{"compound": "tetragonal NiCu2", "space_group": "I4/mmm, #139", "system": "neutral Ni-on-Cu antisite, Cu-rich environment, 27 atoms per supercell", "method": "DFT (r2SCAN)", "formation energy [eV]": 0.0}
{"compound": "tetragonal IrCuAl4", "space_group": "I422, #97", "system": "neutral vacancy on the Cu sublattice, relative to the pure elements, supercell of 24 atoms", "method": "DFT (r2SCAN)", "formation energy [eV]": 1.1}
{"compound": "delafossite CuInO2", "space_group": "R-3m", "system": "neutral Cu interstitial, under -2% of biaxial strain in the (0001) plane, 28-atom cell, from the pure elements", "method": "DFT (PBE)", "formation energy [eV]": 2.2}
{"compound": "orthorhombic boron nitride", "space_group": "Fmm2, #42", "system": "neutral vacancy on the B sublattice, N-rich environment, 24 atoms per supercell", "method": "MACE-MPA-0 (machine-learned potential)", "remark": "doubtful: it includes the strain energy of another functional's geometry", "formation energy [eV]": 4.4}
{"compound": "orthorhombic ordered W0.25Mo0.75S2", "space_group": "Pmm2, #25", "system": "neutral Mo-on-S antisite (site 3 of 4), relative to the pure elements, supercell of 24 atoms", "method": "r²SCAN+rVV10", "remark": "doubtful: it includes the strain energy of another functional's geometry", "formation energy [eV]": 5.2}
{"compound": "InGa4Al2Sb7", "space_group": "Cm", "system": "neutral Ga-on-Al antisite (site 1 of 2), 42-atom cell, from the pure elements", "method": "DFT (PBEsol)", "remark": "doubtful", "formation energy [eV]": 0.0}
{"compound": "rock-salt lanthanum monoselenide", "system": "neutral vacancy on the Se sublattice, La-rich environment, 32 atoms per supercell", "method": "DFT (LDA)", "formation energy [eV]": 0.6}
{"compound": "cubic indium germanate", "space_group": "Fd-3m, #227", "system": "neutral Cu in an interstitial position, relative to the pure elements, supercell of 44 atoms", "method": "DFT (PBE)", "formation energy [eV]": 3.8}
{"compound": "InAlPAs", "space_group": "R3m", "system": "neutral O interstitial, 28-atom cell, from the pure elements", "method": "DFT (PBE)", "remark": "doubtful", "formation energy [eV]": -2.5}
{"compound": "tetragonal RbCu4S3", "space_group": "P4/mmm, #123", "system": "neutral Cu self-interstitial, relative to the pure elements, supercell of 32 atoms", "method": "PET-OMAD-S (machine-learned potential)", "formation energy [eV]": 0.7}
{"compound": "Zn2SSe", "space_group": "P3m1", "system": "neutral S vacancy (site 1 of 3), 48-atom cell, from the pure elements", "method": "DFT (r2SCAN)", "formation energy [eV]": 4.2}
{"compound": "rhombohedral ordered Cd0.5Zn0.5Se", "space_group": "R3m, #160", "system": "neutral Cd-on-Zn antisite, +2% biaxial strain in the (0001) plane (cubic {111}), 28-atom supercell, referenced to the pure elements", "method": "DFT (PBEsol)", "formation energy [eV]": 0.0}
{"compound": "tetragonal SrSc2HfGe2", "space_group": "I4mm, #107", "system": "neutral Sc-on-Sr antisite, relative to the pure elements, supercell of 30 atoms", "method": "DFT (PBE)", "formation energy [eV]": -0.6}
{"compound": "Al3InSb4", "space_group": "P-43m", "system": "neutral Al-on-Sb antisite, 32-atom cell, from the pure elements", "method": "DFT (LDA)", "remark": "doubtful", "formation energy [eV]": 2.1}
{"compound": "CuPt-ordered In0.5Ga0.5P", "space_group": "R3m, #160", "system": "neutral Ga-on-In antisite, relative to the pure elements, supercell of 28 atoms", "method": "MS2", "remark": "doubtful: it includes the strain energy of another functional's geometry", "formation energy [eV]": -0.6}
{"compound": "rock-salt potassium iodide", "system": "neutral vacancy on the K sublattice, K-rich environment, 32 atoms per supercell", "method": "DFT (LDA)", "remark": "doubtful: it includes the strain energy of another functional's geometry", "formation energy [eV]": 4.9}
{"compound": "orthorhombic palladium diselenide", "space_group": "Pbca, #61", "system": "neutral Pd-on-Se antisite, Pd-rich environment, 24 atoms per supercell", "method": "rVV10", "formation energy [eV]": 0.4}
{"compound": "Cs2PtI6", "space_group": "Fm-3m", "system": "neutral Pt vacancy, 36-atom cell, from the pure elements", "method": "DFT (PBE)", "remark": "doubtful: it includes the strain energy of another functional's geometry", "formation energy [eV]": 3.2}
{"compound": "triclinic AlIn5P2As3Sb", "space_group": "P1, #1", "system": "neutral vacancy on the P sublattice (next to 1 Al and 3 In), relative to the pure elements, supercell of 36 atoms", "method": "DFT (r2SCAN)", "remark": "doubtful", "formation energy [eV]": 3.0}
{"compound": "1T-platinum diselenide", "space_group": "P-3m1, #164", "system": "neutral vacancy on the Pt sublattice, Pt-rich environment, 27 atoms per supercell", "method": "LAK", "remark": "doubtful: it includes the strain energy of another functional's geometry", "formation energy [eV]": 2.1}
{"compound": "monoclinic Bi2Se3O10", "space_group": "C2/c, #15", "system": "neutral vacancy on the O sublattice (site 2 of 5), relative to the pure elements, supercell of 30 atoms", "method": "revPBE+D3(BJ)", "remark": "doubtful: it includes the strain energy of another functional's geometry", "formation energy [eV]": 0.7}
{"compound": "rock-salt ScN", "space_group": "Fm-3m", "system": "neutral N interstitial, 32-atom cell, Sc-rich", "method": "AM05", "remark": "doubtful: it includes the strain energy of another functional's geometry", "formation energy [eV]": 7.8}
{"compound": "Cu2GaAlO4", "space_group": "C2/m", "system": "neutral Cu vacancy, under +2.4% of biaxial strain in the (10-10) plane, 32-atom cell, from the pure elements", "method": "DFT (PBEsol)", "formation energy [eV]": 1.2}
{"compound": "trigonal La5YO9", "space_group": "P3m1, #156", "system": "neutral vacancy on the La sublattice (site 4 of 5), relative to the pure elements, supercell of 45 atoms", "method": "DFT (PBE)", "formation energy [eV]": 11.9}